Simulation summary

[LDA] Rb2MnF4 (I4/mmm): magnetic moment = 0.0 μB per atom
[LAK] CoNiPt2 (P2/m, monoclinic), biaxial ε_∥ = +1.2%, (001) plane: magnetic moment = 0.9 μB per atom
[LDA] Ru2Cu (P-6m2), on the lattice of Ru2Rh: magnetic moment = 0.0 μB per atom
[HSE06] Cd2ClI5Mn (Cm, monoclinic), uniaxial strain ε = -1.5% along [100]: magnetic moment = 0.6 μB per atom
[r²SCAN+SOC] Ca2LaFeO6 (Fm-3m) (remark: not the ground state): magnetic moment = 0.3 μB per atom
[HSE06] iron(II) oxide (Cmcm, orthorhombic): magnetic moment = 0.0 μB per atom
[r2SCAN] B2 cobalt monosilicide, biaxial ε_∥ = -1.5%, (001) plane: magnetic moment = 0.4 μB per atom
[PBEsol+SOC] Al4Co5Si (P4/mmm, tetragonal): magnetic moment = 0.1 μB per atom
[HSE12s] L12 MnNi3, uniaxial strain ε = -2% along [110]: magnetic moment = 1.8 μB per atom [expt.: unstrained MnNi3 (Pm-3m): saturation moment per atom = 1.015 μB (ordered, annealed 3 weeks at 470 C, extrapolated to infinite field and 0 K, specific magnetization)]
[LDA] Au2Ti (I4/mmm, tetragonal), biaxial ε_∥ = -2.4%, (100) plane: magnetic moment = 0.1 μB per atom
[HISS] oxygen (P42/mnm, tetragonal), P = 3 GPa: magnetic moment = 1.0 μB per atom
[PBEsol+SOC] FeTl3 (P42/mnm, tetragonal): magnetic moment = 0.6 μB per atom
[r2SCAN] manganese aluminum (P4/mmm, tetragonal), P = 10 GPa: magnetic moment = 1.3 μB per atom
[WC] TiCo2Ni (P4/mmm): magnetic moment = 0.4 μB per atom
[r2SCAN] Au2MgMnN2Ni4 (I4/mmm, tetragonal), biaxial ε_∥ = -1%, (100) plane (remark: not the ground state): magnetic moment = 0.4 μB per atom
[r2SCAN] Al2Mn (P4/mmm, tetragonal): magnetic moment = 0.6 μB per atom
[optB88-vdW] Co3Fe2Si (P-3m1, trigonal): magnetic moment = 1.6 μB per atom
[optB88-vdW+SOC] FeLa2MnO6 (R-3, rhombohedral): magnetic moment = 0.7 μB per atom
[PBEsol] nickel metasilicate (R-3, rhombohedral), uniaxial strain ε = -2.25% along [0001]: magnetic moment = 0.4 μB per atom
[PBEsol] CMn2 (I4/mcm, tetragonal): magnetic moment = 0.2 μB per atom
[r2SCAN] Co4GeMn3 (I4/mmm, tetragonal), (100) in-plane biaxial strain of +1.6%, no out-of-plane cell relaxation: magnetic moment = 1.6 μB per atom
[LDA] FeGaPb (F-43m) (remark: not the ground state): magnetic moment = 0.4 μB per atom
[r2SCAN] FeCoSn4 (I422): magnetic moment = 0.5 μB per atom
[LDA] SrCaIr2Fe2Ge4 (C222): magnetic moment = 0.2 μB per atom